Task: estimate the PBE+D3(BJ) result for In4NPAs2 (space group No. 8) (remark: doubtful: it includes the strain energy of another functional's geometry).
Answer: relative energy vs. the Pm ordering with 62% heteroatomic pairs 15.25 meV per atom